Calculated properties

interstitial O near the interface of SiO2 with the polar 4H-SiC faces, (0001) and (000-1) (2.0 Å into the amorphous SiO2 from interface 2, the C face, (000-1), of 4H-SiC against SiO2, bonded to 1 O + 1 Si at charge 0, bonded to 2 Si at charge -2) was studied in HSE06 (remark: one site in one model; its rebonding leaves an atom further out short of a bond; its depth differs with its charge; this method missed its lab check; includes rebonding), where its vertical charge transition level (charge -1 to 0) above the valence-band maximum of 4H-SiC equals 0.08 eV, its relaxation energy after the vertical transition from charge -1 to 0 equals 1.11 eV and its mass-weighted displacement ΔQ between charge states 0 and -1 equals 12.4 amu^½ Å.